Simulation summary

According to HSE06, triclinic K6B2AsP3 (space group P1) (remark: doubtful: it includes the strain energy of another functional's geometry) has an energy of mixing from K3BP2 and K3BAs2 in the C2/c structure of 0.172 meV/atom.